WS2 [P63/mmc]
functional: HSE06
calculated layer band gap: 2.32 eV

Ba6SnNb4O18 [R-3m], Vac_Ba center, Wyckoff position 6c at (0, 0, 0.36)
functional: HSE06
remark: further charges may be stable
transition level above valence band (+2/-2): 0.85 eV
transition level below conduction band (+2/-2): 3.92 eV

Y3Rh2AgIn3 (10-10) [P-62m], terminated by half a layer of YAgIn over In
functional: r²SCAN
work function: 3.8 eV

Cd4BeSe5 [I-4], Vac_Be center, at the chemical potential limit most favorable to the defect
functional: r2SCAN+rVV10 with HSE06 band edges
remark: further charges may be stable
formation energy with Fermi level at valence band top (charge +2): 1.62 eV
formation energy with Fermi level at valence band top (charge 0): 2.21 eV
formation energy with Fermi level at valence band top (charge -1): 2.54 eV
formation energy with Fermi level at valence band top (charge -2): 3.48 eV